| formula | symmetry | case | experiment | functional | remark | calculated band gap [eV] |
|---|---|---|---|---|---|---|
| thortveitite-type Mg2As2O7 | C2/m | -1% uniaxial strain along [010] | - | HSE06 hybrid DFT | - | 5.41 |
| BaKTeF | P4/nmm | - | - | RS-DDH | - | 3.54 |
| γ-InSe | R3m | under biaxial strain of -2.4% in the (10-10) plane | unstrained InSe (γ, R3m): band gap 1.25 eV (single crystal, 298 K, PL peak energy, exfoliated multilayer flake about 20 nm thick, photoluminescence) | GW (G₀W₀@r2SCAN) | - | 1.34 |
| ZnLi3Ir8Ge4 | I4/mmm | - | - | rev-vdW-DF2 | - | 0.00 |
| Ti2Br3ClI2 | Pm | +3% shear strain between [001] and [010] | - | DFT-LDA | doubtful: the gap is so narrow that the bands may be crossed or inverted | 0.12 |
| ZrHf3P4O2 | Amm2 | - | - | vdW-DF2 | - | 0.00 |
| CdRh7 | Fm-3m | in the Rh7In lattice | - | HSE06 hybrid DFT | - | 0.00 |
| AlMg2O4 | I4/mmm | - | - | r2SCAN+D3(BJ) | - | 0.00 |